compound	space group	system	theory	calculated smallest direct gap [eV]
KLaTi2O6	Amm2	with the lattice vectors of KLaZr2O6	GGA-PBE	3.009